Computed values

Li7BaCo10Al12 in Amm2 by DFT (r2SCAN) -> largest atomic moment 0.74 μB, magnetisation 0.00 T, size of the spin polarisation at Fermi level 0.00 %
(103)-oriented CuAgAl surface in P2/m by DFT (r2SCAN) -> surface energy 0.96 J/m²
CsGaTe2 in C2/c by DFT (r2SCAN) -> density 4.52 g/cm³, energy above competing phases 23 meV/atom, cohesive energy 2.90 eV/atom
InAlO3 in C2/m by DFT (r2SCAN) -> density 5.35 g/cm³, energy above competing phases 37 meV/atom, cohesive energy 5.45 eV/atom
MgNbO3 in P-3c1 by DFT (r2SCAN) -> net magnetic moment 0.00 μB per atom
Fe2O(PO4) in C2/c by r2SCAN+U -> shear modulus 69 GPa, Young's modulus 183 GPa
YScO3 in Ibca by DFT (r2SCAN) -> net magnetic moment 0.00 μB per atom
ZnGaAsS in Pmm2 by DFT (r2SCAN) -> formation energy -0.69 eV per atom